Sc2YGaN4 (space group Pmmm) | DFT (r2SCAN) | calculated maximum gap around the Fermi energy 0.968 eV | calculated gap between the highest occupied and lowest unoccupied levels 0.968 eV
Zn₆S₅Se (space group P3m1), P_S (site 1 of 5), dopant: P, 6.67% | hybrid DFT (HSE06) (remark: doubtful) | calculated maximum gap around the Fermi energy 2.808 eV | net spin magnetic moment per cell 0.000 μB | maximum atom-resolved spin moment 0.015 μB